- TlHF$_2$ [No. 166], uniaxially strained by +0.5% along [0001]: DD-r²SCANH calculated band gap 6.84 eV
- Fe5Al4Si [P4/mmm], +1.5% biaxial strain in the (110) plane: HSE06 (remark: doubtful: the cell isn't fully relaxed) calculated band gap 0.00 eV
- η-AuSn$_4$ [No. 68], under biaxial strain of -0.8% in the (010) plane: GGA-PBEsol density of states N(E) averaged over approximately E$_F$ ± 0.2 eV 0.432 states/eV per atom, strain energy E$_s$ 0.612 meV per atom, half-trace of the in-plane stress tensor (compression negative) -0.565 GPa
- ordered Mg$_{0.5}$Zn$_{0.5}$Se$_{0.5}$S$_{0.5}$ [No. 1], under biaxial strain of -1.2% in the (001) plane: GGA-PBEsol calculated band gap 1.77 eV
- RbCrS$_2$ [No. 160]: r²SCAN mean atomic volume 21.7 Å^3/atom
- TbSCl [P4/nmm]: SevenNet-0 (machine-learned potential) formation energy from the elements -2.09 eV atom⁻¹
- ordered In$_{0.2}$Ga$_{0.8}$N [No. 160]: r²SCAN m$_h$* (harmonic average over directions) 0.482 m_0
- SrCaNBr [R-3m]: DD-PBE0 calculated minimum vertical band gap 3.721 eV
- CoNiGeSi$_3$ [No. 160], uniaxially strained by +0.8% along [0001]: vdW-DF-C09 density of states N(E) averaged over approximately E$_F$ ± 0.2 eV 0.194 states/eV per atom, strain energy E$_s$ 0.526 meV per atom, σ (uniaxial, tension positive) 1.479 GPa
- MgY2S3 [P-3m1]: GGA-PBEsol basal-plane resistivity scaling figure of merit (ρ$_{0λ}$) 16.93 10⁻¹⁶ Ω m², Poisson's ratio (Voigt–Reuss–Hill average) 0.271, isotropic aggregate V$_P$ 6.047 km/s, transverse elastic wave velocity in the polycrystal 3.388 km/s, θ$_D$^el 416.9 K
- CaO3 [Aea2], +0.5% biaxial strain in the (001) plane: r²SCAN (remark: without LO-TO splitting) highest phonon wavenumber at q = 0 (without LO–TO splitting) 929 cm-1
- Mg2Cu3S4Te [R3m], -1.5% uniaxial strain along [0001]: GGA-PBEsol mean atomic volume 20.3 Å^3/atom
- SrNiAuZn [No. 160]: GGA-PBEsol lowest optical-branch frequency at the BZ center (negative for an imaginary mode) 73.41 cm-1
- ordered InSnI$_{0.5}$Br$_{2.5}$ [No. 8]: r²SCAN formation energy from the elements -0.85 eV atom⁻¹
- Sn$_4$AsI$_5$ [No. 12]: HSE06 calculated density 5.118 g/cm³, mean nearest-neighbor separation 3.065 Å, length of lattice vector a 19.78 Å, lattice parameter b 4.445 Å, c-axis lattice parameter 8.957 Å, conventional unit cell angle β 102.6 degrees
- Pd7Te [Fm-3m]: LDA density of states N(E) averaged over approximately E$_F$ ± 0.2 eV 1.331 states/eV per atom